Simulation summary

compound  space group  case  experiment  theory  remark  result
Bi$_4$As$_2$Se$_3$  P-3m1, #164  -  -  DFT (r2SCAN)  -  net spin moment 0.00 μB/atom
1T-HfSe$_2$  P-3m1, #164  temperature: 300, carriers: electrons, doping: 19  electron mobility 1.589 cm²/(V s) (single crystal, Hall mobility, n-type, iodine-transported crystal, Hall effect)  AMSET in r2SCAN with spin-orbit coupling  -  electron mobility at 300 K (AMSET) 29 cm²/(V s); AMSET-predicted Seebeck coefficient α at 300 K for 10¹⁹ cm⁻³ electron doping -357 μV/K; peak n-type thermoelectric power factor S²σ at 300 K from AMSET 41.0 μW/(cm K²)
AlFe$_2$Ge  Fm-3m, #225  -  -  DFT (r2SCAN)  -  net spin moment 0.00 μB/atom
Co2HfAl  Fm-3m  (110) surface  -  DFT (r2SCAN)  -  workfunction 4.32 eV
Cu2Sn  P4/nmm  -  -  DFT (r2SCAN)  with spin-orbit coupling  decomposition energy (negative if stable) 41 meV atom⁻¹
Ni$_5$Ge$_3$ (010)  C2/c, #15  no spin  -  DFT (r2SCAN)  -  workfunction 4.78 eV
BeZn$_{15}$Hg$_8$Mg$_8$Se$_{32}$  P-4, #81  -  -  HSEsol  -  net spin moment 0.00 μB/atom
Sn$_4$Ti$_3$HfY$_8$O$_{28}$  P2/m, #10  temperature: 300  -  PET-OMAD, anharmonic (SCPH), static frequency at 300 K, on a structure that the potential relaxed and DFT didn't  -  lowest static optical phonon frequency at Γ (SCPH, ML potential, 300 K) -27 cm-1
In$_3$Cu$_9$La$_2$ (100)  Pnnm, #58  -  -  DFT (r2SCAN)  -  specific surface energy 1.30 J/m2
Bi$_2$RhSr  Immm, #71  -  -  r2SCAN+rVV10  -  density 9.33 g/cm3; decomposition energy (negative if stable) 36 meV atom⁻¹; atomisation energy per atom 3.79 eV per atom; DOS(E$_F$) 0.48 per eV per atom
AlTiAu$_2$  Fm-3m, #225  -  -  r2SCAN+rVV10  -  formation energy -0.46 eV per atom
Pd$_5$LaP$_2$ (100)  Immm, #71  -  -  DFT (r2SCAN)  -  specific surface energy 1.23 J/m2